{"formula": "alpha-silicon nitride", "sg": "P31c", "case": "Sb(Si), 6c Wyckoff site, 4 N neighbors, mean distance 1.74 Å", "xc": "r2SCAN with HSE06 band edges", "remark": "the host's gap may be too narrow; this method missed its lab check", "(-/+) CTL above the VBM [eV]": 3.14, "(-/+) CTL below the CBM [eV]": 2.99}